At the HSE03 level, a 2D slab of HfSSe (space group P3̄m1) (4 ML) shows an electron affinity χ of 5.00 eV.
According to r²SCAN+D3(BJ), the (100) face of GaAlN₂ (space group P4̄m2) (7.9 Å slab) has an electron affinity χ of 3.42 eV.
At the PBE level, the (010) surface of Y2ScNbO7 (space group Cm) (9.6 Å film) shows an electron affinity χ of 1.88 eV.
According to r2SCAN, the (100) face of TiCdCu₂S₄ (space group I4̄2m) (13.6 Å slab) has an electron affinity χ of 5.71 eV.
Experiment gives SiO2 (phase not stated) an electron affinity of 0.9 eV. At the r2SCAN level, the (110) surface of SiO2 (space group I-4) (12.5 Å film) shows an electron affinity χ of 4.19 eV.
At the rev-vdW-DF2 level, the (001) face of scheelite NbLaO₄ (11.7 Å slab) shows an electron affinity χ of 3.09 eV.
According to LDA, a 2D slab of CrSiTe₃ (space group R3̄) (1 layer thick) has an electron affinity χ of 4.72 eV.
At the PBEsol level, the (112̄0) face of TaAgO₃ (space group R3̄c) (5.5 Å slab) shows an electron affinity χ of 3.44 eV.
At the WC level, the (0001) face of AlGaO₃ (space group R3̄) (17.9 Å slab) shows an electron affinity χ of 3.15 eV.
At the PBE level, the (101̄0) face of RbCs₃Br₂I₂ (space group R3̄m) (6.0 Å slab) shows an electron affinity χ of 1.77 eV.
At the rev-vdW-DF2 level, a 2D slab of Sn₃MgO₄ (space group Pmm2) (1 layer thick) (remark: doubtful) shows an electron affinity χ of 2.91 eV.
According to HSE06@PBE, a 2D slab of In₂SeS (space group P3m1) (1 layer thick) (remark: doubtful) has an electron affinity χ of 4.33 eV.
According to HSE06, the (10-11) surface of CaAl2Si2-type BaCd2As2 (space group P-3m1) (10.6 Å film) has an electron affinity χ of 2.82 eV.
As measured, InCuSe2 (chalcopyrite, I-42d) has an electron affinity of 4.58 eV (300 K). According to revPBE+D3, the (110) face of α-InCuSe₂ (6.1 Å slab) has an electron affinity χ of 4.34 eV.
At the HSE06@PBE level, the (101̄0) face of GaAl₅N₆ (space group P31m) (9.4 Å slab) shows an electron affinity χ of 2.65 eV.
At the PW91 level, the (110) face of zinc-blende SiGe (7.9 Å slab, dangling bonds saturated with H) shows an electron affinity χ of 3.19 eV.